Calculated properties

r2SCAN+D3(BJ)-ATM predicts that LaNaSeS (space group C2/m) (remark: doubtful: it includes the strain energy of another functional's geometry) has a mixing enthalpy with respect to R-3m NaLaSe2 and R-3m NaLaS2 of 5.506 meV per atom.